AgZn2AlSe4 (I-42m), (100) facet, 14.4 Å slab / DFT-HSE06 / average nearest-neighbour interatomic distance: 2.404 Å / z_max − z_min of the slab's atomic positions: 14.76 Å / minimum distance between any two atoms: 2.292 Å
ErPd2Si2 (I4/mmm), (100) facet, 4.1 Å slab / DFT-PBEsol / average nearest-neighbour interatomic distance: 2.476 Å / z_max − z_min of the slab's atomic positions: 2.342 Å / minimum distance between any two atoms: 2.373 Å
Ca3Mg2In2 (Immm), (010) facet, 10.0 Å slab / DFT-r2SCAN / average nearest-neighbour interatomic distance: 3.115 Å / z_max − z_min of the slab's atomic positions: 8.218 Å / minimum distance between any two atoms: 2.849 Å
InGaBSb3 (Imm2), (100) facet, 4.1 Å slab / DFT-r2SCAN / average nearest-neighbour interatomic distance: 2.454 Å / z_max − z_min of the slab's atomic positions: 5.276 Å / minimum distance between any two atoms: 2.198 Å
NaIBr2 (P63/mmc), (11-20) facet, 9.2 Å slab / DFT-HSE06 / average nearest-neighbour interatomic distance: 2.768 Å / z_max − z_min of the slab's atomic positions: 7.268 Å / minimum distance between any two atoms: 2.698 Å
BaSbAs (P3m1), (11-20) facet, 14.4 Å slab / DFT-r2SCAN / average nearest-neighbour interatomic distance: 2.906 Å / z_max − z_min of the slab's atomic positions: 13.22 Å / minimum distance between any two atoms: 2.569 Å
BaPdNiGa (R3m), (11-20) facet, 6.4 Å slab / DFT-r2SCAN / average nearest-neighbour interatomic distance: 2.591 Å / z_max − z_min of the slab's atomic positions: 4.929 Å / minimum distance between any two atoms: 2.381 Å
Pd2AgSn2 (P-3m1), (10-10) facet, 7.8 Å slab / DFT-r2SCAN / average nearest-neighbour interatomic distance: 2.672 Å / z_max − z_min of the slab's atomic positions: 6.338 Å / minimum distance between any two atoms: 2.593 Å